At the r²SCAN level, Ti2Co6C in Fm-3m shows a largest local moment of 0.56 μB, a saturation magnetic polarisation Js of 0.25 T and an abs((N_↑ − N_↓)/(N_↑ + N_↓)) at EF of 86 %.

At the r²SCAN level, Lu5Se4 in R-3m shows a mass density of 9.40 g cm⁻³, a formation energy with respect to competing phases of 55 meV per atom, a cohesive energy of the solid of 5.08 eV per atom and a DOS at EF of 0.48 per eV per atom.

According to phonons alone in r2SCAN, at 300 K, Ho2Pt6B in R-3m has a mean free path of conduction electrons at room temperature with the r2SCAN meta-GGA of 9.5 nm.

According to AMSET without the carriers' screening of phonons (r2SCAN's bands fitted to HSE06's, with spin-orbit coupling), SrCu2GeSe4 in Ama2 has a relative contribution of polar optical phonons to electron scattering in the pure crystal at 600 K of 97 %, an AMSET n-type PF_best/PF_worst at 600 K and the optimal doping for the best axis of 3.0, an AMSET-calculated best-axis power factor (PF) at 600 K, maximized over electron concentration of 12.9 μW/(cm K²), an n-type electrical conductivity from AMSET at a carrier density of 10¹⁹ cm⁻³ and T = 600 K of 26 S/cm and an AMSET-calculated mobility at 600 K for an electron concentration of 10¹⁹ cm⁻³ of 16 cm²/(V s).

At the RPBE level, SrCu2O2 in I41/amd (compare: mixture) shows a V_RPBE of 15.85 Å3/atom and an E_form (GGA-RPBE) of -1.271 eV per atom.

According to r2SCAN+rVV10 with independent particles and HSE06's gap, at long wavelengths, ZnBeTe2 in P-4m2 has a static birefringence Δn (IPA) of 0.019 and a static refractive index in the independent-particle approximation of 2.68.

According to r2SCAN, for the best-conducting or the mean polarisation, Sr2Zn7Al in P-4m2 has a ħω_p of the lowest plasmon (most conductive polarisation or polarisation average) of 11.07 eV.

At the isotropic Eliashberg theory in r2SCAN level, Ti4TaN4 in I4/m shows an isotropic Eliashberg Tc of 2.1 K.

According to r²SCAN, LuAG (Lu3Al5O12) has a volume per atom of 10.5 Å3/atom.

According to r²SCAN, a (210)-oriented surface of IrCuB in Fdd2 has a work function of 5.03 eV.

According to r²SCAN, TbNi3CuB in P6/mmm (remark: 4f moments left out) has a net magnetization of 0.00 μ_B/atom.

At the r2SCAN+rVV10 level, BaPdS2 in Cmcm shows a net magnetization of 0.00 μ_B/atom.